SnPbO<sub>2</sub> (#129), 2D sheet, 1 layer by HSE06@PBE (remark: doubtful) → EA 1.6 eV
stishovite (SiO<sub>2</sub>) (#136), (100) slab, 14.7 Å film by PBEsol → EA 4.0 eV; vs experimental value: SiO2 (amorphous): electron affinity 0.9 eV (298 K)
(100) SrHBr surface (#129), 12.5 Å film by PBE+D3 → EA 1.7 eV
LiSbO<sub>2</sub> (#99), 2D sheet, 3 layers by r2SCAN (remark: doubtful) → EA 3.3 eV
(11-20) Zn<sub>2</sub>CdMgS<sub>4</sub> surface (#156), 3.9 Å film by PBEsol → EA 3.4 eV
(11-20) ordered In<sub>0.5</sub>Ga<sub>0.5</sub>As surface (#156), 8.4 Å film by r2SCAN → EA 3.9 eV
(110) SrH<sub>2</sub> surface (#225), 10.4 Å film by HSE06@PBE → EA 1.5 eV
GeSiN2O (Cc), (010) surface, 5.7 Å film by PBEsol → EA 4.5 eV
α-SnO (#129), 2D sheet, 3 layers by PBE+D3(BJ) → EA 3.8 eV; vs experimental value: SnO (P4/nmm): electron affinity 3.8 eV (printed film about 4 nm thick, UPS)
(010) Zn<sub>2</sub>CdMgTe<sub>4</sub> surface (#8), 4.4 Å film by PBEsol → EA 3.1 eV
(110) Sc<sub>2</sub>YN<sub>3</sub> surface (#139), 6.9 Å film by PBE → EA 3.0 eV
K2CdSiSe4 (I-4), (100) surface, 3.8 Å film by LDA → EA 3.8 eV
(10-10) BiKS<sub>2</sub> surface (#166), 4.8 Å film by PBE → EA 3.6 eV
GeTe, 2D sheet by PBE → EA 3.4 eV
Mg2SSe (R-3m), (11-20) surface, 9.4 Å film by PBEsol → EA 3.8 eV
(100) ordered Zr<sub>0.5</sub>Hf<sub>0.5</sub>O<sub>2</sub> surface (#119), 8.1 Å film by HSE06@PBE → EA 2.1 eV